DFT results

| compound | system | method | remark | result |
|---|---|---|---|---|
| isolated Si⁰–Cs⁰ atom pair | lowest electronic state found, head-on collision, by centre-of-mass energy | scalar-relativistic ωB97M-V | not checked against measurements | distance of closest approach r0 at E = 1000 eV 0.566 Å; distance of closest approach r0 at E = 3000 eV 0.379 Å |
| isolated Mn⁰–Ir⁰ atom pair | lowest electronic state found, head-on collision, by centre-of-mass energy | scalar-relativistic r²SCAN | not checked against measurements; lacks spin-orbit coupling, which matters here | distance of closest approach r0 at E = 1 eV 1.683 Å; distance of closest approach r0 at E = 3 eV 1.609 Å; distance of closest approach r0 at E = 10 eV 1.462 Å; distance of closest approach r0 at E = 30 eV 1.281 Å; distance of closest approach r0 at E = 100 eV 1.060 Å |
| isolated Be⁰–Sb⁰ atom pair | lowest electronic state found, head-on collision, by centre-of-mass energy | scalar-relativistic LDA | not checked against measurements | distance of closest approach r0 at E = 1 eV 1.682 Å; distance of closest approach r0 at E = 3 eV 1.576 Å; distance of closest approach r0 at E = 10 eV 1.358 Å; distance of closest approach r0 at E = 30 eV 1.086 Å; distance of closest approach r0 at E = 100 eV 0.804 Å; distance of closest approach r0 at E = 300 eV 0.584 Å |
| an isolated pair of neutral Mn and Pd atoms | lowest electronic state found, head-on collision, by centre-of-mass energy | scalar-relativistic MP2 | not checked against measurements; less sure, as one determinant describes the pair poorly | distance of closest approach r0 at E = 3 eV 1.715 Å; distance of closest approach r0 at E = 10 eV 1.526 Å |
| isolated C⁰–Al⁰ atom pair | lowest electronic state found, head-on collision, by centre-of-mass energy | scalar-relativistic PBE0 | not checked against measurements | distance of closest approach r0 at E = 1 eV 1.413 Å; distance of closest approach r0 at E = 3 eV 1.338 Å; distance of closest approach r0 at E = 10 eV 1.180 Å; distance of closest approach r0 at E = 30 eV 0.938 Å; distance of closest approach r0 at E = 100 eV 0.656 Å; distance of closest approach r0 at E = 300 eV 0.4576 Å |
| an isolated pair of neutral N and Bi atoms | lowest electronic state found, head-on collision, by centre-of-mass energy | scalar-relativistic PBE0 | not checked against measurements | distance of closest approach r0 at E = 1000 eV 0.4916 Å; distance of closest approach r0 at E = 3000 eV 0.3273 Å |
| isolated B⁰–Ag⁰ atom pair | lowest electronic state found, head-on collision, by centre-of-mass energy | scalar-relativistic CCSD(T) | not checked against measurements | distance of closest approach r0 at E = 1 eV 1.515 Å; distance of closest approach r0 at E = 3 eV 1.418 Å; distance of closest approach r0 at E = 10 eV 1.235 Å; distance of closest approach r0 at E = 30 eV 1.025 Å; distance of closest approach r0 at E = 100 eV 0.797 Å; distance of closest approach r0 at E = 300 eV 0.597 Å |
| isolated K⁰–Hf⁰ atom pair | lowest electronic state found, head-on collision, by centre-of-mass energy | scalar-relativistic CCSD(T) | not checked against measurements | distance of closest approach r0 at E = 300 eV 0.836 Å; distance of closest approach r0 at E = 1000 eV 0.599 Å |
| isolated O⁰–Rh⁰ atom pair | lowest electronic state found, head-on collision, by centre-of-mass energy | scalar-relativistic CCSD(T) | not checked against measurements | distance of closest approach r0 at E = 1000 eV 0.4464 Å |
| isolated He⁰–F⁰ atom pair | lowest electronic state found, head-on collision, by centre-of-mass energy | scalar-relativistic ωB97M-V | not checked against measurements | distance of closest approach r0 at E = 1 eV 1.388 Å; distance of closest approach r0 at E = 3 eV 1.132 Å; distance of closest approach r0 at E = 10 eV 0.836 Å; distance of closest approach r0 at E = 30 eV 0.564 Å; distance of closest approach r0 at E = 100 eV 0.3816 Å; distance of closest approach r0 at E = 300 eV 0.2486 Å |
| isolated Al⁰–Zr⁰ atom pair | lowest electronic state found, head-on collision, by centre-of-mass energy | scalar-relativistic LDA | not checked against measurements | distance of closest approach r0 at E = 1 eV 1.851 Å; distance of closest approach r0 at E = 3 eV 1.738 Å; distance of closest approach r0 at E = 10 eV 1.531 Å; distance of closest approach r0 at E = 30 eV 1.290 Å; distance of closest approach r0 at E = 100 eV 1.008 Å; distance of closest approach r0 at E = 300 eV 0.734 Å |
| isolated Br⁰–Re⁰ atom pair | lowest electronic state found, head-on collision, by centre-of-mass energy | scalar-relativistic ωB97M-V | not checked against measurements; lacks spin-orbit coupling, which matters here | distance of closest approach r0 at E = 1 eV 1.880 Å; distance of closest approach r0 at E = 3 eV 1.804 Å; distance of closest approach r0 at E = 10 eV 1.645 Å; distance of closest approach r0 at E = 30 eV 1.434 Å; distance of closest approach r0 at E = 100 eV 1.167 Å |
| isolated O⁰–Tl⁰ atom pair | lowest electronic state found, head-on collision, by centre-of-mass energy | scalar-relativistic LDA | not checked against measurements; lacks spin-orbit coupling, which matters here | distance of closest approach r0 at E = 1 eV 1.485 Å; distance of closest approach r0 at E = 3 eV 1.436 Å; distance of closest approach r0 at E = 10 eV 1.324 Å; distance of closest approach r0 at E = 30 eV 1.160 Å; distance of closest approach r0 at E = 100 eV 0.931 Å; distance of closest approach r0 at E = 300 eV 0.713 Å |
| isolated H⁰–Li⁰ atom pair | lowest electronic state found, head-on collision, by centre-of-mass energy | scalar-relativistic PBE0 | not checked against measurements | distance of closest approach r0 at E = 1 eV 0.947 Å; distance of closest approach r0 at E = 3 eV 0.841 Å; distance of closest approach r0 at E = 10 eV 0.636 Å; distance of closest approach r0 at E = 30 eV 0.3928 Å; distance of closest approach r0 at E = 100 eV 0.1934 Å; distance of closest approach r0 at E = 300 eV 0.0945 Å |
| isolated Si⁰–Se⁰ atom pair | lowest electronic state found, head-on collision, by centre-of-mass energy | scalar-relativistic CCSD(T) | not checked against measurements | distance of closest approach r0 at E = 1 eV 1.577 Å; distance of closest approach r0 at E = 3 eV 1.530 Å; distance of closest approach r0 at E = 10 eV 1.413 Å; distance of closest approach r0 at E = 30 eV 1.228 Å; distance of closest approach r0 at E = 100 eV 0.950 Å; distance of closest approach r0 at E = 300 eV 0.710 Å |
| isolated Co⁰–Zn⁰ atom pair | lowest electronic state found, head-on collision, by centre-of-mass energy | scalar-relativistic Hartree-Fock | not checked against measurements | distance of closest approach r0 at E = 3000 eV 0.3806 Å |
| an isolated pair of neutral He and Br atoms | lowest electronic state found, head-on collision, by centre-of-mass energy | scalar-relativistic MP2 | not checked against measurements | distance of closest approach r0 at E = 1000 eV 0.237 Å; distance of closest approach r0 at E = 3000 eV 0.1356 Å |
| isolated Ru⁰–Pt⁰ atom pair | lowest electronic state found, head-on collision, by centre-of-mass energy | scalar-relativistic Hartree-Fock | not checked against measurements | distance of closest approach r0 at E = 300 eV 0.965 Å; distance of closest approach r0 at E = 1000 eV 0.734 Å; distance of closest approach r0 at E = 3000 eV 0.539 Å |
| isolated Ni⁰–Tc⁰ atom pair | lowest electronic state found, head-on collision, by centre-of-mass energy | scalar-relativistic PBE0 | not checked against measurements | distance of closest approach r0 at E = 1000 eV 0.602 Å; distance of closest approach r0 at E = 3000 eV 0.4265 Å |
| isolated Sb⁰–Te⁰ atom pair | lowest electronic state found, head-on collision, by centre-of-mass energy | scalar-relativistic MP2 | not checked against measurements | distance of closest approach r0 at E = 1 eV 2.051 Å; distance of closest approach r0 at E = 3 eV 1.967 Å; distance of closest approach r0 at E = 10 eV 1.794 Å; distance of closest approach r0 at E = 30 eV 1.561 Å; distance of closest approach r0 at E = 100 eV 1.264 Å; distance of closest approach r0 at E = 300 eV 1.007 Å |
| isolated Ca⁰–Ge⁰ atom pair | lowest electronic state found, head-on collision, by centre-of-mass energy | scalar-relativistic ωB97M-V | not checked against measurements | distance of closest approach r0 at E = 1000 eV 0.526 Å; distance of closest approach r0 at E = 3000 eV 0.3574 Å |
| isolated P⁰–Nb⁰ atom pair | lowest electronic state found, head-on collision, by centre-of-mass energy | scalar-relativistic PBE0 | not checked against measurements | distance of closest approach r0 at E = 1 eV 1.685 Å; distance of closest approach r0 at E = 3 eV 1.626 Å; distance of closest approach r0 at E = 10 eV 1.487 Å; distance of closest approach r0 at E = 30 eV 1.281 Å; distance of closest approach r0 at E = 100 eV 1.021 Å; distance of closest approach r0 at E = 300 eV 0.771 Å |
| isolated H⁰–As⁰ atom pair | lowest electronic state found, head-on collision, by centre-of-mass energy | scalar-relativistic CCSD(T) | not checked against measurements | distance of closest approach r0 at E = 1 eV 1.074 Å; distance of closest approach r0 at E = 3 eV 1.006 Å; distance of closest approach r0 at E = 10 eV 0.865 Å; distance of closest approach r0 at E = 30 eV 0.680 Å; distance of closest approach r0 at E = 100 eV 0.4541 Å; distance of closest approach r0 at E = 300 eV 0.2917 Å |
| isolated Zn⁰–Zr⁰ atom pair | lowest electronic state found, head-on collision, by centre-of-mass energy | scalar-relativistic PBE0 | not checked against measurements | distance of closest approach r0 at E = 1 eV 2.114 Å; distance of closest approach r0 at E = 3 eV 1.920 Å; distance of closest approach r0 at E = 10 eV 1.633 Å; distance of closest approach r0 at E = 30 eV 1.349 Å; distance of closest approach r0 at E = 100 eV 1.058 Å; distance of closest approach r0 at E = 300 eV 0.819 Å |